KLaSiS4 [P2_1/m, #11], -1.2% biaxial strain in the (001) plane | vdW-DF-C09 (remark: doubtful) | directional harmonic mean hole mass ⟨1/m_h*⟩⁻¹ 0.561 m_e
ordered In0.75Ga0.25P [Cm, #8] | DFT (LDA) (remark: doubtful: the gap is so narrow that the bands may be inverted) | directional harmonic mean hole mass ⟨1/m_h*⟩⁻¹ 0.082 m_e
GeSi2N4 [R3m] | r2SCAN+rVV10 | directional harmonic mean hole mass ⟨1/m_h*⟩⁻¹ 0.849 m_e
HfSn3O8 [Pmmm] | DFT-PBEsol | directional harmonic mean hole mass ⟨1/m_h*⟩⁻¹ 1.525 m_e
Sn2WSiO8 [R3m, #160] | DFT-r2SCAN | directional harmonic mean hole mass ⟨1/m_h*⟩⁻¹ 3.275 m_e
ordered SnS0.5Se1.5 [P-3m1, #164], +1% biaxial strain in the (0001) plane | DFT (LDA) | directional harmonic mean hole mass ⟨1/m_h*⟩⁻¹ 0.838 m_e
Na2Si2O5 [Ccc2, #37], +1% biaxial strain in the (001) plane | DFT-PBE (remark: doubtful) | directional harmonic mean hole mass ⟨1/m_h*⟩⁻¹ 3.906 m_e
ordered Sc0.5Al0.5N [P4/mmm, #123], -0.8% biaxial strain in the (110) plane | WC | directional harmonic mean hole mass ⟨1/m_h*⟩⁻¹ 0.275 m_e
1T-HfSe2 [P-3m1], +2.4% shear strain between [11-20] and [0001] | PBE+D3(BJ) (remark: doubtful: the gap is so narrow that the bands may be inverted) | directional harmonic mean hole mass ⟨1/m_h*⟩⁻¹ 0.334 m_e
glaserite-type K1.5Na0.5SeO4, +1.5% uniaxial strain along [1-100] | DFT-r2SCAN (remark: doubtful) | directional harmonic mean hole mass ⟨1/m_h*⟩⁻¹ 4.388 m_e
BN [P6_3/mmc, #194], +0.5% biaxial strain in the (0001) plane | non-SCC DFTB+LJ (tight binding) (remark: doubtful) | directional harmonic mean hole mass ⟨1/m_h*⟩⁻¹ 0.987 m_e
Al6Sb5As [Pm, #6], -1.5% uniaxial strain along [100] | DFT-PBEsol | directional harmonic mean hole mass ⟨1/m_h*⟩⁻¹ 0.183 m_e | E_strain 1.560 meV per atom | stress along the uniaxial loading direction (positive for tension) -1.175 GPa
ordered Ba0.5Sr0.5Hf0.5Ti0.5O3 [Pmmm, #47], -1% biaxial strain in the (100) plane | DFT-r2SCAN (remark: doubtful) | directional harmonic mean hole mass ⟨1/m_h*⟩⁻¹ 1.294 m_e
ScGaN2 [P3m1] | DFT-PBE | directional harmonic mean hole mass ⟨1/m_h*⟩⁻¹ 2.371 m_e
gamma-GaSe [R3m, #160], -2% biaxial strain in the (0001) plane | DFT-r2SCAN | directional harmonic mean hole mass ⟨1/m_h*⟩⁻¹ 0.351 m_e [lab value: GaSe (phase not stated): hole mass = 0.5 m_e (density-of-states, approximate value, p-type, Hall constant)]
LiInS2 [P3m1, #156] | DFT (LDA) | directional harmonic mean hole mass ⟨1/m_h*⟩⁻¹ 0.739 m_e | Hill-averaged shear modulus G_H 15.57 GPa | VRH-averaged elastic modulus E 41.54 GPa | single-crystal elastic constant C11 74.19 GPa | single-crystal elastic constant C12 38.86 GPa
ordered Ta0.5Nb0.5VO5 [Amm2, #38] | DFT-PBE | directional harmonic mean hole mass ⟨1/m_h*⟩⁻¹ 1.829 m_e
Hf2S3Se [P3m1], at 2 GPa | optB88-vdW | directional harmonic mean hole mass ⟨1/m_h*⟩⁻¹ 0.330 m_e
Cs2PtI6 [Fm-3m, #225], +2.4% biaxial strain in the (111) plane, other dimensions held | DFT-PBEsol (remark: doubtful) | directional harmonic mean hole mass ⟨1/m_h*⟩⁻¹ 0.888 m_e
Ge2CO6 [C2, #5] | PBE+rVV10L | directional harmonic mean hole mass ⟨1/m_h*⟩⁻¹ 3.572 m_e
AgZn2GaO4 [P2/m, #10], at 4 GPa | DFT-PBEsol | directional harmonic mean hole mass ⟨1/m_h*⟩⁻¹ 0.578 m_e
PbSc2B2Se7 [R32, #155] | DFT-PBE (remark: doubtful) | directional harmonic mean hole mass ⟨1/m_h*⟩⁻¹ 1.295 m_e
ordered In0.5Ga0.5S0.25Se0.75 [P3m1, #156], -1% biaxial strain in the (0001) plane | SCAN | directional harmonic mean hole mass ⟨1/m_h*⟩⁻¹ 0.411 m_e
Si2N2O [Cmc21], +1% biaxial strain in the (001) plane | PBE+D3(BJ) | directional harmonic mean hole mass ⟨1/m_h*⟩⁻¹ 2.088 m_e